Calculated properties

With PBE0-1/3, we obtain for monoclinic In3AlGaPAs4 [No. 5] a calculated smallest direct gap of 2.139 eV.

With r²SCAN+rVV10, we obtain for monoclinic C2H12F6N2Si [No. 15] (P = 3 GPa) a calculated smallest direct gap of 7.938 eV.

With HISS, we obtain for CdZnO2 [Pmmm] (at 8 GPa) a calculated smallest direct gap of 2.692 eV.

With GW (G0W0 from r²SCAN), we obtain for monoclinic SnGeSi2O8 [No. 6] (constrained to the TiGeSi2O8 lattice) a calculated smallest direct gap of 5.647 eV.